First-principles data

an O vacancy near the interface of amorphous ZrO2 on amorphous Al2O3, 3.1 Å into the amorphous Al2O3 from interface 2, at a site bonded to 3 Al, Fermi level at the VBM of amorphous ZrO2, against O2 molecules; r²SCAN (remark: one site in one model; the defect moves or rebonds away from this site; not converged with the cell's size; a lower structure may be missing; not checked against measurements); formation energy for a defect charge of +2 -0.67 eV